1. AsP (R-3m, #166): r2SCAN+rVV10 As-projected mean phonon frequency 159 cm^-1, P-projected mean phonon frequency 268 cm^-1
2. Rb3CoO2 (rubidium cobalt oxide) (Pnma, #62): r2SCAN meta-GGA Rb-projected mean phonon frequency 79 cm^-1, Co-projected mean phonon frequency 192 cm^-1, O-projected mean phonon frequency 315 cm^-1
3. AgScZrS4 (silver scandium zirconium sulfide) (Imma, #74): r2SCAN meta-GGA Ag-projected mean phonon frequency 84 cm^-1, Sc-projected mean phonon frequency 202 cm^-1, Zr-projected mean phonon frequency 146 cm^-1, S-projected mean phonon frequency 245 cm^-1
4. MgS (magnesium sulfide) (R3m, #160): r2SCAN meta-GGA Mg-projected mean phonon frequency 261 cm^-1, S-projected mean phonon frequency 237 cm^-1
5. Tl2SbF5 (Cmcm): r2SCAN+rVV10 Tl-projected mean phonon frequency 49 cm^-1, Sb-projected mean phonon frequency 162 cm^-1, F-projected mean phonon frequency 226 cm^-1
6. YS2 (yttrium sulfide) (P21/c, #14): r2SCAN meta-GGA Y-projected mean phonon frequency 139 cm^-1, S-projected mean phonon frequency 239 cm^-1
7. Ca3Cu2Zn2P4 (calcium copper zinc phosphide) (P-3m1, #164): r2SCAN meta-GGA average phonon wavenumber 197 cm^-1, equivalent Debye temperature for the first phonon frequency moment 378 K, maximum phonon gap width Δω_max 0 cm^-1, ZPE 36.6 meV per atom, mass-specific isochoric heat capacity at 298 K 0.502 kJ/(kg K)
8. Ag2CuTaTe4 (silver copper tantalum telluride) (P-42m, #111): r2SCAN+rVV10 Ag-projected mean phonon frequency 97 cm^-1, Cu-projected mean phonon frequency 144 cm^-1, Ta-projected mean phonon frequency 139 cm^-1, Te-projected mean phonon frequency 120 cm^-1
9. MgMnMo2N4 (magnesium manganese molybdenum nitride) (P2/c, #13): r2SCAN meta-GGA Mg-projected mean phonon frequency 346 cm^-1, Mn-projected mean phonon frequency 179 cm^-1, Mo-projected mean phonon frequency 296 cm^-1, N-projected mean phonon frequency 553 cm^-1
10. Ag6RuF12 (R-3): r2SCAN meta-GGA average phonon wavenumber 198 cm^-1, equivalent Debye temperature for the first phonon frequency moment 380 K, maximum phonon gap width Δω_max 106 cm^-1, ZPE 36.9 meV per atom, mass-specific isochoric heat capacity at 298 K 0.438 kJ/(kg K)
11. Y3TaO7 (yttrium tantalum oxide) (P-1, #2): r2SCAN meta-GGA Y-projected mean phonon frequency 186 cm^-1, Ta-projected mean phonon frequency 177 cm^-1, O-projected mean phonon frequency 423 cm^-1
12. Ba3LaIrO6 (barium lanthanum iridium oxide) (R-3c, #167): r2SCAN meta-GGA Ba-projected mean phonon frequency 106 cm^-1, La-projected mean phonon frequency 148 cm^-1, Ir-projected mean phonon frequency 165 cm^-1, O-projected mean phonon frequency 349 cm^-1
13. BaPr2CuO5 (barium praseodymium copper oxide) (P4/mbm, #127): r2SCAN meta-GGA Ba-projected mean phonon frequency 91 cm^-1, Pr-projected mean phonon frequency 150 cm^-1, Cu-projected mean phonon frequency 230 cm^-1, O-projected mean phonon frequency 352 cm^-1
14. SrLaAgS3 (Pnma): r2SCAN+rVV10 Ag-projected mean phonon frequency 93 cm^-1, Sr-projected mean phonon frequency 102 cm^-1, La-projected mean phonon frequency 112 cm^-1, S-projected mean phonon frequency 215 cm^-1
15. ZnBeTe2 (Cm): r2SCAN+rVV10 Zn-projected mean phonon frequency 147 cm^-1, Be-projected mean phonon frequency 422 cm^-1, Te-projected mean phonon frequency 119 cm^-1
16. BaEu2ZnO5 (barium europium zinc oxide) (Pnma, #62): r2SCAN meta-GGA average phonon wavenumber 251 cm^-1, equivalent Debye temperature for the first phonon frequency moment 481 K, maximum phonon gap width Δω_max 0 cm^-1, ZPE 46.6 meV per atom, mass-specific isochoric heat capacity at 298 K 0.331 kJ/(kg K)
17. scotlandite (O3PbS): r2SCAN meta-GGA Pb-projected mean phonon frequency 63 cm^-1, S-projected mean phonon frequency 498 cm^-1, O-projected mean phonon frequency 415 cm^-1
18. Ba2SrIrO6 (C2/m): r2SCAN meta-GGA Ba-projected mean phonon frequency 87 cm^-1, Sr-projected mean phonon frequency 173 cm^-1, Ir-projected mean phonon frequency 200 cm^-1, O-projected mean phonon frequency 378 cm^-1
19. Ag3(CO3)2 (P-1): r2SCAN+rVV10 average phonon wavenumber 474 cm^-1, equivalent Debye temperature for the first phonon frequency moment 909 K, maximum phonon gap width Δω_max 310 cm^-1, ZPE 88.2 meV per atom, mass-specific isochoric heat capacity at 298 K 0.422 kJ/(kg K)
20. Ca6PtO8 (calcium platinum oxide) (Fm-3m, #225): r2SCAN meta-GGA Ca-projected mean phonon frequency 238 cm^-1, Pt-projected mean phonon frequency 174 cm^-1, O-projected mean phonon frequency 394 cm^-1
21. VAs (vanadium arsenide) (Cmcm, #63): r2SCAN meta-GGA V-projected mean phonon frequency 221 cm^-1, As-projected mean phonon frequency 190 cm^-1
22. alpha-O5TiY2: r2SCAN meta-GGA Y-projected mean phonon frequency 186 cm^-1, Ti-projected mean phonon frequency 371 cm^-1, O-projected mean phonon frequency 425 cm^-1
23. FNTh (R-3m, #166): r2SCAN meta-GGA Th-projected mean phonon frequency 131 cm^-1, N-projected mean phonon frequency 464 cm^-1, F-projected mean phonon frequency 250 cm^-1
24. C2H8Cl2MnN4O2 (Iba2, #45): r2SCAN+rVV10 Mn-projected mean phonon frequency 160 cm^-1, C-projected mean phonon frequency 1008 cm^-1, O-projected mean phonon frequency 506 cm^-1, N-projected mean phonon frequency 642 cm^-1, H-projected mean phonon frequency 1697 cm^-1, Cl-projected mean phonon frequency 152 cm^-1